First-principles data

Rh₆LaSe₈ (R-3), neutral Se-on-Rh antisite (SeRh), supercell size: 30 atoms, reference: pure elements
functional: MACE-MPA-0 (machine-learned potential)
energy of formation: 1.60 eV

NiTi₄Zr₃Si₈ (Pm), neutral missing Zr atom (VZr) (site 2 of 3), supercell size: 32 atoms, reference: pure elements
functional: PBEsol
energy of formation: 3.67 eV

InCuPtHf (F-43m), neutral missing Hf atom (VHf), supercell size: 32 atoms, reference: pure elements
functional: r2SCAN
remark: doubtful
energy of formation: 1.28 eV

Rh₂CaGeP (I4mm), neutral P-on-Ge antisite (PGe), supercell size: 25 atoms, reference: pure elements
functional: vdW-DF-cx
remark: doubtful: it includes the strain energy of another functional's geometry
energy of formation: -0.37 eV

Zn₂CdS₃ (R3m), neutral missing Zn atom (VZn) (site 1 of 2), supercell size: 24 atoms, reference: pure elements
functional: PBEsol
energy of formation: 3.98 eV

Mg3Y3PtSi2 (P-62m), neutral Pt-on-Mg antisite, 27-atom cell, from the pure elements
functional: r2SCAN
energy of formation: -0.75 eV

GaZnCr₄S₈ (I-4m2), neutral Zn-on-S antisite (ZnS) (next to 3 Cr and 1 Zn), supercell size: 28 atoms, reference: pure elements
functional: r2SCAN
energy of formation: 3.57 eV

Sn₃Si₄ (C2/m), neutral missing Sn atom (VSn) (site 3 of 3), Sn-rich limit, 42-atom supercell
functional: SCAN
remark: doubtful: it includes the strain energy of another functional's geometry
energy of formation: 3.61 eV

ordered In₀.₈₇₅Al₀.₁₂₅Sb (Amm2), neutral Al-on-Sb antisite (AlSb) (site 4 of 4), supercell size: 32 atoms, reference: pure elements
functional: r2SCAN+D3(BJ)
energy of formation: 2.10 eV

TaHf₂Ge₂ (P4/mbm), neutral missing Ta atom (VTa), supercell size: 30 atoms, reference: pure elements
functional: TM
remark: doubtful: it includes the strain energy of another functional's geometry
energy of formation: 2.98 eV

SnCu₅ (F-43m), neutral missing Cu atom (VCu) (6-fold site), Cu-rich limit, 24-atom supercell
functional: HSE06
remark: doubtful: it includes the strain energy of another functional's geometry
energy of formation: 0.49 eV

ordered Hf₀.₅Ti₃.₅CN (Pmm2), neutral N-on-C antisite (NC) (site 1 of 2), supercell size: 36 atoms, reference: pure elements
functional: r2SCAN+SOC
remark: doubtful: it includes the strain energy of another functional's geometry
energy of formation: -2.05 eV

SmBi2O4Br (P4/mmm), neutral Br-on-Bi antisite, 32-atom cell, from the pure elements
functional: PET-OMat-S (machine-learned potential)
energy of formation: 4.32 eV

Au4CuInSn6 (R3), neutral Sn vacancy (site 1 of 2), 24-atom cell, from the pure elements
functional: PBEsol
energy of formation: 0.34 eV

ordered Cd₀.₅Zn₁.₅SnO₄ (R-3m), neutral Cd-on-Sn antisite (CdSn), supercell size: 28 atoms, reference: pure elements
functional: PBEsol
energy of formation: 4.01 eV

Cd8SSeTe6 (R3m), neutral S-on-Te antisite (site 4 of 6), 48-atom cell, from the pure elements
functional: PBEsol
energy of formation: -0.41 eV

HfSn3O8 (P2), neutral O vacancy (site 1 of 4), 24-atom cell, from the pure elements
functional: r2SCAN+D3(BJ)
energy of formation: 4.71 eV

ordered Hf₂Ge₀.₅Si₀.₅ (I422), neutral Ge-on-Si antisite (GeSi), supercell size: 24 atoms, reference: pure elements
functional: vdW-DF-cx
remark: doubtful: it includes the strain energy of another functional's geometry
energy of formation: 0.19 eV

InAl3B2P6 (P1), neutral Al vacancy (site 2 of 3), 24-atom cell, from the pure elements
functional: AM05
remark: doubtful: it includes the strain energy of another functional's geometry
energy of formation: 2.58 eV

NiPt₇ (Fm-3m), neutral B interstitial (Bᵢ), supercell size: 32 atoms, reference: pure elements
functional: PET-OMat-S (machine-learned potential)
energy of formation: -0.33 eV

Ni₆PdV (P4/mmm), neutral Ni-on-Pd antisite (Ni_Pd), supercell size: 32 atoms, reference: pure elements
functional: r2SCAN
remark: doubtful
energy of formation: -0.07 eV

Ni₄Pd₂FeMn (Pmm2), neutral Pd-on-Fe antisite (PdFe), supercell size: 32 atoms, reference: pure elements
functional: MACE-MPA-0 (machine-learned potential)
energy of formation: 0.39 eV

Ti4WAl2C3 (R3m), neutral W-on-Al antisite (next to 6 Al and 6 Ti), 40-atom cell, from the pure elements
functional: SevenNet-l3i5 (machine-learned potential)
energy of formation: 1.84 eV

ordered Ga₀.₇₅Al₀.₂₅As₀.₅Sb₀.₅ (Pm), neutral As-on-Sb antisite (AsSb) (next to 4 Ga), supercell size: 32 atoms, reference: pure elements
functional: HSE06
remark: doubtful: it includes the strain energy of another functional's geometry
energy of formation: -0.53 eV

Si₅C (Cmc2₁), neutral F interstitial (Fᵢ), C-rich limit, 60-atom supercell
functional: PET-MAD-S 1.6 (machine-learned potential)
energy of formation: -3.41 eV

GaAl3N2As2 (Pm), neutral N vacancy (next to 4 Al), 32-atom cell, from the pure elements
functional: r2SCAN
energy of formation: 4.08 eV

GaAlSeS (P-3m1), neutral Ga vacancy, 32-atom cell, from the pure elements
functional: PET-OMat-S+D3(BJ) (machine-learned potential)
energy of formation: 1.36 eV

Mo₆VTa (P4/mmm), neutral vanadium-on-Mo antisite (site 2 of 3), supercell size: 32 atoms, reference: pure elements
functional: PET-MAD-S 1.6 (machine-learned potential)
energy of formation: -0.06 eV

ordered PtSSe₀.₈Te₀.₂ (P3m1), neutral O interstitial (Oᵢ), supercell size: 45 atoms, reference: pure elements
functional: r2SCAN+D3(BJ)
energy of formation: -1.00 eV

In7GaTe3Se5 (P3m1), neutral Te-on-In antisite (site 2 of 7), 48-atom cell, from the pure elements
functional: LDA
remark: doubtful: it includes the strain energy of another functional's geometry
energy of formation: 2.00 eV

AgIrZrSc (F-43m), neutral missing Ir atom (VIr), supercell size: 32 atoms, reference: pure elements
functional: r2SCAN
energy of formation: 3.19 eV

BiInMg (F-43m), neutral Mg self-interstitial (Mgᵢ), supercell size: 24 atoms, reference: pure elements
functional: r2SCAN
remark: doubtful
energy of formation: 0.38 eV